- ZnC2O4N4H6 in Pc, No. 7: r²SCAN+rVV10 rms displacement at 298 K (Zn, a) 0.138 Å, rms displacement at 298 K (Zn, b) 0.116 Å, rms displacement at 298 K (Zn, c) 0.123 Å, rms displacement at 298 K (C, a) 0.116 Å, rms displacement at 298 K (C, b) 0.116 Å, rms displacement at 298 K (C, c) 0.111 Å
- Ca2Cr2O7 in P-1, No. 2: r²SCAN+U rms displacement at 298 K (O, a) 0.099 Å, rms displacement at 298 K (O, b) 0.107 Å, rms displacement at 298 K (O, c) 0.107 Å
- CaMnO2 in Pmmn: r²SCAN+U rms displacement at 298 K (Ca, a) 0.069 Å, rms displacement at 298 K (Ca, b) 0.069 Å, rms displacement at 298 K (Ca, c) 0.072 Å, rms displacement at 298 K (Mn, a) 0.080 Å, rms displacement at 298 K (Mn, b) 0.093 Å, rms displacement at 298 K (Mn, c) 0.076 Å
- Ba3FeRu2O9 in P63/mmc: r²SCAN+U rms displacement at 298 K (Ba, c) 0.085 Å, rms displacement at 298 K (Ba, perpendicular to c) 0.077 Å, rms displacement at 298 K (Fe, c) 0.067 Å, rms displacement at 298 K (Fe, perpendicular to c) 0.068 Å, rms displacement at 298 K (Ru, c) 0.057 Å, rms displacement at 298 K (Ru, perpendicular to c) 0.057 Å
- RbCdBr3 in Pnma, No. 62: r²SCAN+rVV10 rms displacement at 298 K (Rb, a) 0.172 Å, rms displacement at 298 K (Rb, b) 0.151 Å, rms displacement at 298 K (Rb, c) 0.156 Å, rms displacement at 298 K (Cd, a) 0.158 Å, rms displacement at 298 K (Cd, b) 0.133 Å, rms displacement at 298 K (Cd, c) 0.145 Å
- Ba2MnB6O12 in R-3: r²SCAN+U rms displacement at 298 K (Ba, c) 0.106 Å, rms displacement at 298 K (Ba, perpendicular to c) 0.089 Å, rms displacement at 298 K (Mn, c) 0.098 Å, rms displacement at 298 K (Mn, perpendicular to c) 0.087 Å, rms displacement at 298 K (B, c) 0.112 Å, rms displacement at 298 K (B, perpendicular to c) 0.082 Å
- GaGeMoO6 in P42nm: r²SCAN+U rms displacement at 298 K (Ga, c) 0.054 Å, rms displacement at 298 K (Ga, perpendicular to c) 0.062 Å, rms displacement at 298 K (Ge, c) 0.050 Å, rms displacement at 298 K (Ge, perpendicular to c) 0.055 Å, rms displacement at 298 K (Mo, c) 0.047 Å, rms displacement at 298 K (Mo, perpendicular to c) 0.052 Å
- ordered Mg0.5Hg0.5O in C2/c, No. 15: r2SCAN rms displacement at 298 K (O, a) 0.079 Å, rms displacement at 298 K (O, b) 0.085 Å, rms displacement at 298 K (O, c) 0.091 Å
- K2P2O5F2 in C2/c, No. 15: r2SCAN rms displacement at 298 K (O, a) 0.157 Å, rms displacement at 298 K (O, b) 0.192 Å, rms displacement at 298 K (O, c) 0.150 Å, rms displacement at 298 K (F, a) 0.190 Å, rms displacement at 298 K (F, b) 0.188 Å, rms displacement at 298 K (F, c) 0.207 Å
- Ba3MgIrO6 in R-3c: r2SCAN rms displacement at 298 K (O, c) 0.086 Å, rms displacement at 298 K (O, perpendicular to c) 0.089 Å
- Ba2CuIrO6 in I4/m: r2SCAN rms displacement at 298 K (O, c) 0.105 Å, rms displacement at 298 K (O, perpendicular to c) 0.090 Å
- Ca2ScVO6 in P21/c, No. 14: r2SCAN rms displacement at 298 K (Ca, a) 0.088 Å, rms displacement at 298 K (Ca, b) 0.086 Å, rms displacement at 298 K (Ca, c) 0.090 Å, rms displacement at 298 K (Sc, a) 0.068 Å, rms displacement at 298 K (Sc, b) 0.067 Å, rms displacement at 298 K (Sc, c) 0.068 Å
- SmMn(SeO3)2Cl in P-1: r²SCAN+U rms displacement at 298 K (Sm, a) 0.075 Å, rms displacement at 298 K (Sm, b) 0.087 Å, rms displacement at 298 K (Sm, c) 0.085 Å, rms displacement at 298 K (Mn, a) 0.105 Å, rms displacement at 298 K (Mn, b) 0.103 Å, rms displacement at 298 K (Mn, c) 0.098 Å
- BaMn2V2O8 in I41/acd, No. 142: r²SCAN+U rms displacement at 298 K (O, c) 0.098 Å, rms displacement at 298 K (O, perpendicular to c) 0.098 Å
- Na2Mo2O7 in Cmce, No. 64: r2SCAN rms displacement at 298 K (Na, a) 0.120 Å, rms displacement at 298 K (Na, b) 0.127 Å, rms displacement at 298 K (Na, c) 0.136 Å, rms displacement at 298 K (Mo, a) 0.080 Å, rms displacement at 298 K (Mo, b) 0.090 Å, rms displacement at 298 K (Mo, c) 0.099 Å
- KBe2(BO3)F2 in R32, No. 155: r2SCAN rms displacement at 298 K (O, c) 0.167 Å, rms displacement at 298 K (O, perpendicular to c) 0.064 Å, rms displacement at 298 K (F, c) 0.127 Å, rms displacement at 298 K (F, perpendicular to c) 0.150 Å